Calculated properties

MS0 gives Li2SnSSe2 (Imm2) a volume of 24 Å³ per atom.